Calculations on the dissociation of adsorbed CCHCH(O)CHCC into adsorbed CCHCH(O)CCC and H on Ru(10-11) with r2SCAN+rVV10//rev-vdW-DF2 (remark: not checked against measurements) yield a ΔE_rxn (species adsorbed separately) of 0.33 eV.